Computed values

formula, symmetry, functional, stiffness coefficient c45 [GPa], stiffness coefficient c46 [GPa], stiffness coefficient c56 [GPa]
InSnSe3, P-1, r²SCAN+rVV10, -0.4, 1.3, -0.9